Simulation summary

According to DFT-PBEsol, PtTa in Amm2, #38 has a compression modulus of 250 GPa.
According to DFT-PBEsol, Cu3CrTeSe3 in R3m, #160 has a compression modulus of 38 GPa.
At the SevenNet-0+D3(BJ) (machine-learned potential) level, Sb2S2Se in R-3m shows a compression modulus of 26 GPa.
At the DFT-PBEsol level, Al3GaAs2Sb2 in P3m1, #156 shows a compression modulus of 59 GPa.
According to PET-OMat-S (machine-learned potential), Au2FeMn3C2 in Pm, #6 has a compression modulus of 164 GPa.
At the DFT-PBEsol level, calcium thioaluminate in I422, #97 shows a compression modulus of 44 GPa.
At the hybrid DFT (HSE06) level, Pb3GeSn2 in P3m1, #156 shows a compression modulus of 36 GPa.
According to SevenNet-0 (machine-learned potential), NaMgAsO4 in I-4 has a compression modulus of 42 GPa.
At the MACE-MPA-0 (machine-learned potential) level, Pd4Rh2La in I4/mmm, #139 shows a compression modulus of 120 GPa.
At the DFT-PBEsol level, Cs3RbCu2AsP in Pm shows a compression modulus of 20 GPa.
At the PET-OMat-S (machine-learned potential) level, AlAuHf in P-6m2, #187 shows a compression modulus of 127 GPa.
According to PET-OMAD-S (machine-learned potential), HfCs2Cl4Br2 in C2/m, #12 has a compression modulus of 12 GPa.
At the PET-OMAD-S (machine-learned potential) level, CsCaAs in P4/nmm shows a compression modulus of 22 GPa.
At the DFT-PBEsol level, Ba2Ra4As3I3 in P-1 shows a compression modulus of 25 GPa.
At the DFT (LDA) level, Cd2InTlF4Cl2 in I4mm, #107 shows a compression modulus of 55 GPa.
At the PET-OMAD-S (machine-learned potential) level, In2ZnIr in P6_3/mmc, #194 shows a compression modulus of 124 GPa.
At the Stillinger-Weber (force field) level, Zn3Cd4S7 in R3m, #160 shows a compression modulus of 77 GPa.
According to PET-OMAD-S+D3(BJ) (machine-learned potential), SnLi2RbCsSe4 in P2, #3 has a compression modulus of 21 GPa.
At the hybrid DFT (HSE06) level, La2MgCa in Pmm2, #25 shows a compression modulus of 22 GPa.
At the PET-OMat-S (machine-learned potential) level, ZrCuAl2 in P4/mmm shows a compression modulus of 110 GPa.
At the DFT-PBEsol level, CrV4 in R-3m, #166 shows a compression modulus of 212 GPa.
At the hybrid DFT (HSE06) level, lutetium pyrogermanate in C2/m, #12 shows a compression modulus of 142 GPa.
According to PET-OMat-S (machine-learned potential), AuIrTe2 in R-3m has a compression modulus of 79 GPa.
According to hybrid DFT (HSE06), NiPtSi in P4_2/mmc, #131 has a compression modulus of 205 GPa.